Compound & Symmetry & System & Theory & Result \\
\hline
tetragonal magnesium silicon nitride(100) surface & P4$_1$2$_1$2, tetragonal & - & r²SCAN+rVV10 & surface energy σ 1.85 J/m2 \\
tetragonal BiTa$_2$O$_6$ & P4/mmm, tetragonal & - & PBEsol & mean atomic volume 13.8 Å^3/atom \\
monoclinic KVCl$_6$ & C2/c, monoclinic & - & r²SCAN, of the electrons alone, at long wavelengths & refractive index (RI) 2.425; n$_{max}$ − n$_{min}$ 0.221 \\
monoclinic LaInSb$_2$ & P2$_1$/m, monoclinic & - & PBEsol & electrical resistivity of a square nanowire 8 nm wide at 300 K (with SOC) 42.0 μΩ·cm \\
hexagonal Hf$_5$Ir$_3$B & P6$_3$/mcm, hexagonal & gap: HSE06, wavelength: 365, period: 100, width: 30, height: 150 & Meep, on PBEsol & wire-grid polarizer extinction ratio at 365 nm 32.7 dB; optical transmission through the wire-grid polarizer (WGP) at 365 nm 65 % \\
trigonal InGe$_2$Se & P3m1, trigonal & - & HSE06+D3 & mean atomic volume 25.2 Å^3/atom \\
orthorhombic BaSr$_2$Al$_2$Ge$_2$ & Immm, orthorhombic & - & r2SCAN & ΔH$_f$ -0.59 eV per atom \\
tetragonal Ga$_3$AlN$_4$ & I$\bar{4}$2m, tetragonal & - & r2SCAN & magnetic moment 0.00 μB per atom \\
CaLaAgSeS2 & Imm2 & - & r2SCAN & mean atomic volume 25.0 Å^3/atom \\
tetragonal MgW$_2$O$_6$ & P4$_2$/mnm, tetragonal & temperature: 300 & r2SCAN & κ$_L$ along the highest-κ direction at 300 K (r2SCAN, BTE) 9.87 W m⁻¹ K⁻¹; isotopically pure average lattice thermal conductivity at 300 K (r2SCAN, BTE) 9.48 W m⁻¹ K⁻¹; proportion of heat-carrying phonon scattering due to four-phonon interactions in an r2SCAN BTE calculation at 300 K 6.1 %; phonon mean free path at which the normalized cumulative κ$_L$ reaches 0.5 (BTE with r2SCAN, T = 300 K) 33.1 nm; r2SCAN phonon thermal conductivity in the a direction at 300 K from Boltzmann transport theory 9.87 W m⁻¹ K⁻¹; component of the lattice thermal conductivity tensor along b at 300 K (DFT-r2SCAN, BTE) 9.87 W m⁻¹ K⁻¹ \\
orthorhombic iron telluride(001) surface & Cmme, orthorhombic & - & r2SCAN & surface energy σ 0.05 J/m2 \\
monoclinic Zn$_3$SeS$_2$ & Cc, monoclinic & - & r2SCAN & magnetic moment 0.00 μB per atom \\